Calculated properties

LAK run on MoO3 in P1, neutral O vacancy (site 3 of 12), 32-atom cell, Mo-rich (remark: doubtful: it includes the strain energy of another functional's geometry) finished: formation energy = 0.96 eV
r²SCAN run on Rh7Sc4Ge6 in Im-3m, #229, Bi incorporated on the Ge sublattice, 8.33% Bi doping finished: lattice constant a = 8.177 Å, mean distance from the doped site to its 5 nearest neighbours = 2.693 Å, change in volume per atom = 2.014 %
MN15-L run on Y4CNS2 in P-3m1, #164 finished: density of states within about 0.4 eV of the Fermi level = 0.247 states/eV per atom
PBEsol+D3(BJ) run on ordered InP0.375Sb0.625 in R3m, #160, neutral missing P atom (site 3 of 3), vs. pure elements, 48 atoms/cell (remark: doubtful: it includes the strain energy of another functional's geometry) finished: formation energy = 2.34 eV